Compound, Symmetry, Case, Method, Lowest optical phonon frequency at Γ (imaginary shown as negative) [1/cm]
BaSrNiGa, R3m, at 2 GPa, PET-MAD-S 1.6 (machine-learned potential), 49.26
TiCuZnAl, Pmmm, -, PET-OMAD-S (machine-learned potential), 131.2
MgHg₄Se₄Te, I4̄m2, -, PET-OMat-S (machine-learned potential), 19.15
Nb2W3Ta4, P-3m1, on the lattice of Nb2W3Mo4, SevenNet-0 (machine-learned potential), 59.07
Pd-In compound Pd₃In, Pm3̄m, -, HSE06, 117.9
silver silicide Ag₄Si, I4̄2m, -, r2SCAN, 47.97
W-Ti compound WTi₃, Cmmm, -, PET-MAD-S 1.6 (machine-learned potential), -97.33
strontium silver copper arsenide Sr₂AgCuAs₂, P6̄m2, -, HSE06, 68.73